DFT results

- Cl diffusion along the Σ13 (320)[001] symmetric tilt grain boundary in fcc Cu: DFT-PBEsol (remark: the same calculation in r2SCAN missed its lab check) segregation energy relative to the most stable site in bulk Cu (negative = favourable) -1.11 eV